Computed values

With rev-vdW-DF2, we obtain for the reaction HCl* → Cl* + H* on Al-terminated γ-TiAl(110) precovered with 11.0 Cl per nm² (lateral cell area: 1.37 nm²) (remark: the layer has a lower arrangement that the search missed; the surface itself rearranges; counts from the reactant's rearranged layer; the top may be too high, as its layer is in a higher form than the reactant's; may include a further rebuilding of the surface; the layer is metastable) a Cl–H distance in the transition state, breaking bond of 1.47 angstrom, a transition-state imaginary-mode wavenumber with immobile slab atoms, sign dropped of 557 cm-1, a Bader charge on the adsorbate in the transition state (net) of -0.34 e and a change in forward activation energy on including zero-point energy of -0.07 eV.